compound & symmetry & method & remark & result & measured \\
\hline
CaLu2O4 & Pnma & r2SCAN & - & crystal density 8.15 g/cm3; E$_{compound}$ − E$_{competing}$ phases 35 meV per atom; cohesion energy 6.76 eV per atom & density 8.09 g/cm³ (CaFe2O4 type, single crystal, X-ray diffraction) \\
tetragonal Cd4 S1 Se1 Te2 & I$\bar{4}$2m & G0W0 with spin-orbit coupling & - & computed VBM–CBM gap 1.40 eV & - \\
orthorhombic Ba2 Ga1 Ge1 & Amm2 & r2SCAN & the magnetic order is undecided & largest atomic magnetic moment 0.10 μB; saturation magnetisation μ_0M_s 0.05 T; modulus of the electron spin polarization P(E$_F$) 20 % & - \\
cubic Ag1 In3 Y4 & Im$\bar{3}$m & r2SCAN & - & crystal density 6.44 g/cm3; E$_{compound}$ − E$_{competing}$ phases 20 meV per atom; cohesion energy 3.87 eV per atom; density of states at the Fermi energy 0.77 per eV per atom & - \\